Calculated properties

We ran HSE06 on MgBi4O8 (P-1) ((001) biaxial strain, ε = -1%) and found that its longest O–X distance (X = first-shell neighbor) is 2.375 Å and its strain along the (001) plane normal is 0.676 %. When orthorhombic perovskite SrZrO3 (Pnma) ((001) biaxial strain, ε = +2%) is calculated with r2SCAN, the longest O–X distance (X = first-shell neighbor) is 2.132 Å and the strain along the (001) plane normal is -1.589 %. We ran r2SCAN on Ag2Au2SnPbO4 (C2) ((001) biaxial strain, ε = -0.5%) and found that its longest O–X distance (X = first-shell neighbor) is 2.327 Å. We ran HSE06 on SnO2 (Pbca) ((001) biaxial strain, ε = +1%) and found that its longest O–X distance (X = first-shell neighbor) is 2.470 Å and its strain along the (001) plane normal is -0.893 %.